First-principles data

[TASK] interstitial C near the interface of SiO2 on 4H-SiC(11-20), 1.3 Å into the amorphous SiO2 from interface 2, bonded to 1 C + 1 H + 1 O + 1 Si at charge +2, bonded to 1 O + 2 Si at charge -2 (remark: one site in one model; includes a wider rearrangement of the stack; the defect moves or rebonds away from this site; the same calculation in HSE06 missed its lab check): effective correlation energy U_eff at charge state 0 = 4.19 eV, effective correlation energy U_eff at charge state -1 = -0.54 eV